First-principles data

| crystal | space group | case | functional | result |
|---|---|---|---|---|
| Os2IrAl5 | P4/mmm | no spin | r2SCAN | mass per unit volume 10.64 g cm⁻³; cohesive energy (E$_{coh}$) 5.82 eV per atom; DOS at the Fermi level 0.31 per eV per atom |
| orthorhombic BaCaMgAs$_2$ (barium calcium magnesium arsenide) | Cmc2$_1$, No. 36 | - | r2SCAN+rVV10 | mass per unit volume 4.18 g cm⁻³; formation energy with respect to competing phases -35 meV atom⁻¹; cohesive energy (E$_{coh}$) 3.80 eV per atom |
| TbLuCF2 | P3m1 | - | r2SCAN | mass per unit volume 8.90 g cm⁻³; formation energy with respect to competing phases 5 meV atom⁻¹ |
| cubic Ca$_4$Sb$_3$ (calcium antimonide) | I$\bar{4}$3d, No. 220 | - | r2SCAN+rVV10 | mass per unit volume 4.17 g cm⁻³; formation energy with respect to competing phases 26 meV atom⁻¹; cohesive energy (E$_{coh}$) 3.65 eV per atom; DOS at the Fermi level 0.74 per eV per atom |
| hexagonal ScHTe | P$\bar{6}$m2, No. 187 | - | r2SCAN | mass per unit volume 5.75 g cm⁻³; formation energy with respect to competing phases 14 meV atom⁻¹; cohesive energy (E$_{coh}$) 3.93 eV per atom |
| cubic LiNi$_2$Si (lithium nickel silicide) | Fm$\bar{3}$m, No. 225 | - | r2SCAN | mass per unit volume 6.13 g cm⁻³; formation energy with respect to competing phases -47 meV atom⁻¹; cohesive energy (E$_{coh}$) 4.37 eV per atom; DOS at the Fermi level 0.54 per eV per atom |
| trigonal LaLu$_2$Pt$_2$ intermetallic | P3m1, No. 156 | - | r2SCAN | mass per unit volume 11.73 g cm⁻³; cohesive energy (E$_{coh}$) 5.87 eV per atom; DOS at the Fermi level 0.398 per eV per atom |
| tetragonal Li$_2$BaRh$_2$ intermetallic | I4/mmm, No. 139 | - | r2SCAN | mass per unit volume 5.84 g cm⁻³; cohesive energy (E$_{coh}$) 3.15 eV per atom; DOS at the Fermi level 0.84 per eV per atom |